Calculated properties

HSE06 predicts that the (v<sub>Si</sub> + C<sub>Si</sub>) complex in beta-silicon nitride (P6<sub>3</sub>/m) (charge 0, spin 1, about C1 symmetry, nucleus: N with 1 N at 1.37 Å and 2 Si at 1.84 to 1.85 Å, 3.71 Å from the atom with the most spin) (remark: the ground state is unsure) has a ¹⁴N A-tensor eigenvalue of smallest magnitude of 4.32 MHz, a nitrogen-14 hyperfine interaction tensor eigenvalue with the middle absolute value of 4.54 MHz, a ¹⁴N hyperfine A-tensor eigenvalue with the largest absolute value of 38.1 MHz and a core-polarization correction to the ¹⁴N Fermi-contact hyperfine coupling of -11.0 MHz.
HSE06 gives the point defect N<sub>i</sub> in hexagonal gallium nitride (charge 0, spin 1/2, about Cs symmetry, nucleus: N with 1 N at 1.34 Å and 2 Ga at 1.88 to 1.90 Å, part of the defect and with the most spin) a ¹⁴N A-tensor eigenvalue of smallest magnitude of -5.37 MHz, a nitrogen-14 hyperfine interaction tensor eigenvalue with the middle absolute value of -6.76 MHz, a ¹⁴N hyperfine A-tensor eigenvalue with the largest absolute value of 90.7 MHz and a core-polarization correction to the ¹⁴N Fermi-contact hyperfine coupling of -32.3 MHz.
HSE06 gives the point defect C<sub>B</sub> in h-boron nitride (P6<sub>3</sub>/mmc) (at the measured lattice, charge 0, spin 1/2, about C3v symmetry, nucleus: N with 3 B at 1.44 to 1.45 Å, 3.24 Å from the atom with the most spin) a ¹⁴N A-tensor eigenvalue of smallest magnitude of 0.55 MHz, a nitrogen-14 hyperfine interaction tensor eigenvalue with the middle absolute value of 0.55 MHz, a ¹⁴N hyperfine A-tensor eigenvalue with the largest absolute value of 1.10 MHz and a core-polarization correction to the ¹⁴N Fermi-contact hyperfine coupling of -0.03 MHz.
HSE06 predicts that the point defect Si<sub>N</sub> in 2H-aluminum nitride (charge 0, spin 1/2, about C1 symmetry, nucleus: N with 4 Al at 1.87 to 1.89 Å, 3.13 Å from the atom with the most spin) has a ¹⁴N A-tensor eigenvalue of smallest magnitude of 2.77 MHz, a nitrogen-14 hyperfine interaction tensor eigenvalue with the middle absolute value of 2.82 MHz, a ¹⁴N hyperfine A-tensor eigenvalue with the largest absolute value of 6.73 MHz and a core-polarization correction to the ¹⁴N Fermi-contact hyperfine coupling of -1.16 MHz.
HSE06 predicts that the point defect H<sub>i</sub> in orthorhombic disilicon dinitride oxide (Cmc2<sub>1</sub>) (charge 0, spin 1/2, about Cs symmetry, nucleus: N with 3 Si at 1.72 to 1.73 Å, 2.92 Å from the atom with the most spin, mean of 2 alike) (remark: this charge is never the stable one) has a ¹⁴N A-tensor eigenvalue of smallest magnitude of -0.12 MHz, a nitrogen-14 hyperfine interaction tensor eigenvalue with the middle absolute value of -0.13 MHz, a ¹⁴N hyperfine A-tensor eigenvalue with the largest absolute value of 1.36 MHz and a core-polarization correction to the ¹⁴N Fermi-contact hyperfine coupling of -0.31 MHz.